Bi2SSeTe (R3m, No. 160) by HSE06@PBE -> calculated bandgap energy 0.37 eV
MoReS2Se2 (Cm, No. 8) by PBE+D3(BJ) -> calculated bandgap energy 0.00 eV
HfO2 (P42/nmc), (100) surface, 8.8 Å film by HSE06@PBE -> calculated bandgap energy 4.91 eV; vs measured: bulk HfO2 (monoclinic, P21/c): band gap = 5.7 eV
TiGe2O6 (C2) by PBEsol -> calculated bandgap energy 3.98 eV